compound & symmetry & system & method & remark & result \\
\hline
gas-phase abstraction Rh(C2H4)2(acac) + OH → Rh(CH3C(O)CHC(CH2)O)(C2H4)2 + H2O & - & acac: acetylacetonate & transition-state theory with Eckart tunneling on PW6B95-D3(BJ)//ωB97X-D3(BJ) & not checked against measurements & log10(k$_∞$/cm³ molecule⁻¹ s⁻¹) at 100 °C -11.9; log10(k$_∞$/cm³ molecule⁻¹ s⁻¹) at 200 °C -12.0; log10(k$_∞$/cm³ molecule⁻¹ s⁻¹) at 300 °C -12.0; log10(k$_∞$/cm³ molecule⁻¹ s⁻¹) at 400 °C -12.0 \\
amorphous phase of In-Ga-Zn-O with 5:1:3 cation stoichiometry & - & O atom (of a hydroxyl; neighbours Zn at 2.00 Å (which has 3 O), Zn at 2.11 Å (4 O), Zn at 2.16 Å (5 O); H at 0.991 Å; 0.99 Å from the defect) at interstitial H (charge -1; as a hydroxyl; nearest metals Zn at 2.3 Å, Zn at 2.6 Å, Zn at 2.6 Å, In at 2.7 Å and Ga at 3.0 Å) & LAK on r2SCAN geometries & such values missed their lab check; a learned potential made the glass; it may ionize in a larger cell; metals trap two of the electrons, and in HSE06 such forms are almost never as stable as charge +1 & oxygen-17 quadrupolar coupling C_Q -4.96 MHz; EFG tensor asymmetry 0.28 \\
HNEtMe adsorbed on hydroxylated monoclinic ZrO2(-111), with 4.5 bridging OH per nm² & - & coverage 0.75 per nm², intact & r2SCAN+rVV10 & - & min. d(N–Zr), adsorbate N to surface Zr 2.45 angstrom; largest change in C-N bond length on adsorption 0.023 angstrom; largest change in C-H bond length on adsorption -0.013 angstrom \\
benzaldehyde adsorbed on Si(100)-(2×1), with one Cl on each dimer atom & - & coverage 0.85 per nm², intact & RPBE-D3//r2SCAN+rVV10 & not checked against measurements; at best metastable, as a reacted form is lower in r2SCAN+rVV10 & energy of adsorption, negative when adsorption is favorable -0.36 eV \\
S substituting for Si at the Σ5 (310)[001] symmetric tilt grain boundary in fluorite CoSi2 & - & one solute atom per 0.89 nm² & RPBE & not checked against measurements & min E$_{seg}$ vs. substitutional solute in bulk CoSi$_2$ (E$_{seg}$ < 0: segregation favored) -1.25 eV \\
V_Ru on RuAl(111) (CsCl prototype, Al termination) & - & ideal cut, lowest-energy termination & r2SCAN & not checked against measurements; this ideal face wouldn't be stable in equilibrium; uses lower magnetic states in which it wasn't relaxed & frequency factor from Vineyard theory 4.3 THz; magnitude of the imaginary frequency along the reaction coordinate at the barrier top 2.6 THz \\
H$_3$PO$_4$-promoted aqueous-phase hydrolysis of the Si-O linkage in the Si(OH)$_2$F-OSiH$_3$ cluster representing SiO$_2$ & - & 3 further explicit waters, etchant at 1 mol/L, associative path & ωB97M-V/SMD//B3LYP-D4 & this method missed its lab check & Gibbs free energy of the fourth transition state (Si-O bond cleavage) relative to the separated reactants at 25 °C 50.6 kJ mol⁻¹; Gibbs free energy of the product complex relative to the separated reactants at 25 °C 28.7 kJ mol⁻¹ \\
a free-standing (100) film of 6 cation layers cut from polar orthorhombic (Pca21) Hf0.5Zr0.5O2 & - & polar axis c, Hf and Zr in alternate planes, 1×2 cell, bare, doped with 2 N for O and 1 O vacancy per 51 Å² cell, dopants in the middle layers & LDA on r2SCAN+rVV10 geometries & not checked against measurements; the doped film is only metastable; its sign can depend on which middle layer the dopants took & doping-induced shift in the vacuum-level offset (high-E$_{vac}$ side minus low-E$_{vac}$ side, as assigned before doping) -0.18 eV \\
bare Mo(110) & - & MoO2Cl2 adsorbed on a full inhibitor layer of C6H6 (bound by C6H6 → C6H5* + ½ H2; 2.6 per nm²), 1.54 nm² cell & optB88-vdW//r2SCAN+rVV10 & not checked against measurements; it binds more strongly between the inhibitors & adsorption energy for molecular (undissociated) adsorption, negative if favorable -1.47 eV \\
zinc blende Si$_{0.5}$Ge$_{0.5}$ & - & Mn on the Si site ($\mathrm{Mn_{Si}}$), an ordered alloy, net spin 4 μB at charge -1 and 5 μB at charge -2 & HISS & such values missed their lab check & emission linewidth at 0 K for electron capture by the -1 charge state 0.12 eV; emission FWHM at 0 K for hole capture in charge state -2 0.11 eV \\
Ru(10$\bar{1}$1) with adsorbed CH$_3$CH(CH$_3$)CH$_2$C(CH$_3$)CH$_3$ & - & - & optB88-vdW//rev-vdW-DF2 & the same calculation in rev-vdW-DF2 missed its lab check & formation energy (reference species: CH$_4$(g), H$_2$(g)) 3.48 eV \\
cleavage of the Ge–O bond by aqueous HF$_2$⁻ in the GeH$_2$(SiH$_3$)-OH cluster model of SiGe & - & 3 further explicit waters, etchant at 1 mol/L, associative path & ωB97M-V/SMD//B3LYP-D4 & this method missed its lab check & electronic energy change on forming the reactant complex from the isolated reactants -38.3 kJ mol⁻¹; electronic energy change from the separated reactants to the first intermediate (adduct) -19.9 kJ mol⁻¹; TS2 electronic energy (2 × H transfer, vs. free reactants) -2.4 kJ mol⁻¹; electronic energy of the addition intermediate Int2 relative to the separated-reactant asymptote -43.5 kJ mol⁻¹; electronic energy of the post-reaction complex with respect to the separated reactants -55.2 kJ mol⁻¹ \\
CH$_2$OH(a) → CHOH(a) + H(a) on Al$_3$Sc(111)-Al/Sc & - & - & r2SCAN+rVV10//rev-vdW-DF2 & the same calculation in rev-vdW-DF2 missed its lab check & reaction barrier measured from the adsorbed reactant 1.26 eV \\
Pd & Fm$\bar{3}$m & coherent (111) twin boundary, under 2% tensile biaxial strain in the plane & r2SCAN & rough & normal displacement across the fault (positive for expansion) 0.02 angstrom \\
interstitial H atom in the vicinity of the a-HfO$_2$/a-InGaZnO$_4$ interface & - & 6.8 Å into the amorphous InGaZnO4 from interface 1, bonded to 1 O at charge +1, bonded to 1 O at charge -1 & HISS & one site in one model; one charge is only metastable; the glass itself may hold the carrier; the H stays a proton, with its electrons on the stack's own atoms; the same calculation in HSE06 missed its lab check & E$_t$ − E$_v$ (+1/-1), a-InGaZnO$_4$ 3.96 eV \\
methylated amorphous SiO2 (a model of SiOCH), with 2.8 Si-CH3 and 1.4 OH per nm² & - & reaction O-H* + Hf(NEtMe)4 → O-Hf(NEtMe)3* + HNEtMe (Hf(NEtMe)4 = tetrakis(ethylmethylamido)hafnium), 1.45 nm² cell, gas at 10 Pa & transition-state theory on optB88-vdW//r2SCAN+rVV10 & r2SCAN+rVV10 missed its lab check on sticking probabilities; an upper limit; no saddle was found; one patch of a glass that a learned potential made; the slab may have a lower form & log10 of the site-normalised net rate (s⁻¹) at 150 °C, parallel reactions not considered 4.1; log10 of the site-normalised net rate (s⁻¹) at 250 °C, parallel reactions not considered 4.1; log10 of the site-normalised net rate (s⁻¹) at 350 °C, parallel reactions not considered 4.0; log10 of the site-normalised net rate (s⁻¹) at 450 °C, parallel reactions not considered 4.0 \\